DFT results

gallium oxide (0001) (R-3c)/scandium aluminate (110) (Pnma) stack / r2SCAN+rVV10 / interface separation energy: 2.01 J/m^2 / minimum interfacial distance: 1.89 Å / interfacial dipole energy: 1.04 eV
copper indium diselenide (110) (I-42d)/InGaAs2(100) (P-4m2) [zincblende (110)] heterostructure / r2SCAN+rVV10 (remark: not checked against measurements) / VBM of CuInSe2 relative to InGaAs2: 0.08 eV / CBM of CuInSe2 relative to InGaAs2: -0.14 eV
LiTl(100) (Pm-3m)/yttrium disilicide (001) (I41/amd) stack / r2SCAN+rVV10 / interface separation energy: 1.23 J/m^2 / minimum interfacial distance: 2.41 Å / contact potential difference Φ(LiTl) − Φ(YSi2): -1.81 eV
tantalum carbide (100) (Fm-3m)/BeO2H2(001) (P212121) stack / r2SCAN+rVV10 / minimum interfacial distance: 2.28 Å / interfacial dipole energy: 0.97 eV